{"compound": "ZnAgCr4S8", "space_group": "I-4m2", "system": "neutral Cr(S) defect (next to 3 Cr and 1 Zn), 28-atom simulation cell, with respect to the elemental phases", "method": "hybrid DFT (HSE06)", "remark": "doubtful: it includes the strain energy of another functional's geometry", "defect formation energy [eV]": 1.9}
{"compound": "NbWMo6", "space_group": "P4/mmm", "system": "neutral Mo vacancy (site 3 of 3), 32-atom cell, from the pure elements", "method": "DFT-PBEsol", "defect formation energy [eV]": 3.4}
{"compound": "InY5Se4", "space_group": "I4/m", "system": "neutral V(Y) defect (next to 1 In and 5 Se), 30-atom simulation cell, with respect to the elemental phases", "method": "hybrid DFT (HSE06)", "remark": "doubtful: it includes the strain energy of another functional's geometry", "defect formation energy [eV]": 1.8}
{"compound": "Ga3InSb4", "space_group": "Pm", "system": "neutral V(Sb) defect (site 2 of 4), 32-atom simulation cell, with respect to the elemental phases", "method": "PET-MAD-S 1.6+D3(BJ) (machine-learned potential)", "defect formation energy [eV]": 2.7}
{"compound": "CdK2CsF5", "space_group": "Immm", "system": "neutral K(i) defect, 36-atom simulation cell, with respect to the elemental phases", "method": "DFT-PBEsol", "defect formation energy [eV]": 0.9}
{"compound": "Zn4Pt2La", "space_group": "P42/mnm", "system": "neutral Pt(Zn) defect, 28-atom simulation cell, with respect to the elemental phases", "method": "DFT (r2SCAN)", "defect formation energy [eV]": -0.5}
{"compound": "AgCo4Ta", "space_group": "F-43m", "system": "neutral V(Ag) defect, 24-atom simulation cell, with respect to the elemental phases", "method": "DFT-PBEsol", "defect formation energy [eV]": 1.9}
{"compound": "LaRu2GeSi", "space_group": "I4mm", "system": "neutral La vacancy, 25-atom cell, from the pure elements", "method": "hybrid DFT (HSE06)", "remark": "doubtful: it includes the strain energy of another functional's geometry", "defect formation energy [eV]": 5.4}
{"compound": "Mo2TiWTe8", "space_group": "P1", "system": "neutral V(Te) defect (site 2 of 8), 24-atom simulation cell, with respect to the elemental phases", "method": "MS0", "remark": "doubtful: it includes the strain energy of another functional's geometry", "defect formation energy [eV]": 1.4}
{"compound": "Pb5SSe2Te2", "space_group": "Immm", "system": "neutral V(Se) defect, 30-atom simulation cell, with respect to the elemental phases", "method": "MACE-MPA-0 (machine-learned potential)", "defect formation energy [eV]": 1.9}
{"compound": "Zn2AgMg5", "space_group": "Fmmm", "system": "neutral V(Ag) defect, 32-atom simulation cell, with respect to the elemental phases", "method": "DFT (LDA)", "remark": "doubtful: it includes the strain energy of another functional's geometry", "defect formation energy [eV]": 1.3}
{"compound": "In3TiZr3Se8", "space_group": "R-3m", "system": "neutral Ne(i) defect, 30-atom simulation cell, with respect to the elemental phases", "method": "DFT-PBEsol", "defect formation energy [eV]": 0.1}
{"compound": "SnBr2", "space_group": "P63/m", "system": "neutral Sn(Br) defect (2-fold site), in the tin-rich limit, using a cell of 36 atoms", "method": "r2SCAN+rVV10", "defect formation energy [eV]": 2.1}
{"compound": "Mn3V2Ta", "space_group": "P4/mmm", "system": "neutral B(i) defect, 24-atom simulation cell, with respect to the elemental phases", "method": "DFT (r2SCAN)", "defect formation energy [eV]": 1.8}
{"compound": "Nb9Ta2", "space_group": "C2/m", "system": "neutral V(Nb) defect (site 4 of 5), in the niobium-rich limit, using a cell of 33 atoms", "method": "r2SCAN+rVV10", "defect formation energy [eV]": 3.1}
{"compound": "HfSe", "space_group": "P63/mmc", "system": "neutral V(Se) defect, in the selenium-rich limit, using a cell of 36 atoms", "method": "MS-PBEl", "remark": "doubtful: it includes the strain energy of another functional's geometry", "defect formation energy [eV]": 3.8}
{"compound": "Ag3Mg4", "space_group": "R-3", "system": "neutral V(Ag) defect, in the silver-rich limit, using a cell of 28 atoms", "method": "DFT (LDA)", "remark": "doubtful: it includes the strain energy of another functional's geometry", "defect formation energy [eV]": 0.9}
{"compound": "IrMnTiGe", "space_group": "F-43m", "system": "neutral V(Ir) defect, 32-atom simulation cell, with respect to the elemental phases", "method": "r2SCAN+rVV10", "remark": "doubtful", "defect formation energy [eV]": 1.4}
{"compound": "Au2Ag7InSn2", "space_group": "P3m1", "system": "neutral Au vacancy (next to 6 Ag and 6 Au), 48-atom cell, from the pure elements", "method": "DFT-PBEsol", "defect formation energy [eV]": 0.9}
{"compound": "ZrTi3N2", "space_group": "Amm2", "system": "neutral Ti-on-Zr antisite, 24-atom cell, from the pure elements", "method": "AM05", "remark": "doubtful: it includes the strain energy of another functional's geometry", "defect formation energy [eV]": 0.0}
{"compound": "IrNbTa2", "space_group": "P42/mmc", "system": "neutral V(Ir) defect, 32-atom simulation cell, with respect to the elemental phases", "method": "SevenNet-l3i5 (machine-learned potential)", "defect formation energy [eV]": 4.0}
{"compound": "AgPt3Y2Ge4", "space_group": "P-4m2", "system": "neutral V(Pt) defect (4-fold site), 30-atom simulation cell, with respect to the elemental phases", "method": "DFT-PBEsol", "defect formation energy [eV]": 2.0}
{"compound": "HfPt5Al", "space_group": "P4/mmm", "system": "neutral Hf-on-Al antisite, 28-atom cell, from the pure elements", "method": "DFT (r2SCAN)", "defect formation energy [eV]": 1.1}
{"compound": "Rb2Li4SbBi", "space_group": "Pmm2", "system": "neutral V(Rb) defect (site 2 of 2), 32-atom simulation cell, with respect to the elemental phases", "method": "WC", "remark": "doubtful: it includes the strain energy of another functional's geometry", "defect formation energy [eV]": 2.0}